Computed values

## S substituting for O near the interface of amorphous Al2O3 on single-layer MoS2, 6.6 Å from interface 1 in a-Al2O3, coordinated by 3 Al
HSE06+D3(BJ) results
remark: one site in one model
net spin polarization N↑ − N↓ in charge state +1: 1 Bohr magnetons
nearest-neighbor distance of the S atom, to Al, charge state +1: 2.206 angstrom
IAO partial charge on S (charge state +1): -0.02 e
largest atomic Hirshfeld spin population, on S, charge state +1: 0.56 Bohr magnetons

## near-interface Si_C defect in SiO2/4H-SiC(11-20), 4-fold Si-coordinated site in 4H-SiC, 3.8 Å away from interface 1
HSE06 results
remark: one site in one model
net spin polarization N↑ − N↓ in charge state +1: 1 Bohr magnetons
Si–Si bond length, the shortest bond of the Si atom, in charge state +1: 2.166 angstrom
IAO partial charge on Si (charge state +1): -0.12 e
largest atomic Hirshfeld spin population, on Si, charge state +1: 0.23 Bohr magnetons